Simulation summary

When Ti incorporated on the B sublattice in c-BAs (neutral, 1 unpaired electron, Ti relaxed off the site, like an interstitial beside a vacancy) is calculated with hybrid DFT (HSE06) (remark: its small supercell probably lowers the symmetry; rough, as its electronic state depends on the k-points), the distance from Ti to As (the 2 nearest As among the neighbors of Ti and of its starting site) is 2.38 Å, the stretching force constant between Ti and As (the 2 nearest As among the neighbors of Ti and of its starting site) is 10.3 eV/Å², the distance from Ti to As (the 3rd nearest As among the neighbors of Ti and of its starting site) is 2.42 Å, the stretching force constant between Ti and As (the 3rd nearest As among the neighbors of Ti and of its starting site) is 9.1 eV/Å², the distance from Ti to As (the 4th nearest As among the neighbors of Ti and of its starting site) is 2.56 Å and the stretching force constant between Ti and As (the 4th nearest As among the neighbors of Ti and of its starting site) is 5.5 eV/Å².